DFT results

compound, case, functional, remark, result
Cu_6 on clean Si(100)-p(2×2) with buckled dimers, "most stable configuration found, no reaction with the surface", r²SCAN+rVV10, this method missed its lab check; may include a change of the surface itself; an atom lies within the surface; includes the cost of raising sunken adatoms to the surface; the intact adatom is only metastable; rests on an intact structure that is metastable against reacting with the surface, energy to detach one atom as an isolated adatom 0.33 eV
a 4-atom Mn cluster on monolayer 1T-PtSe2, "lowest form found, unreacted with the surface", r²SCAN+rVV10, this method missed its lab check; rests on an intact structure that is metastable against reacting with the surface; its magnetic state differs between methods, energy to detach one atom as an isolated adatom 1.19 eV; binding energy per atom against free atoms (positive if bound) 2.03 eV; energy to split into adsorbed clusters of 2 and 2 atoms -0.57 eV